## Li2CaSnGeTe4 [Cm]
r2SCANh, of the electrons alone, at long wavelengths results
birefringence: 0.748
n: 3.289